DFT results

Cu [Fm-3m, No. 225], atomic Si_ads on the (100) face, Si adsorbed at the step of unreconstructed (9 -1 1) (step line along [011], 11.4 Å terraces), one per 7.6 Å of step, bonded to 2 Cu of the step foot, 2 Cu of the terrace and 1 Cu of the step edge; DFT (PBEsol) (remark: converged only to about 0.04 eV); WF shift vs. the pristine surface: 0.07 eV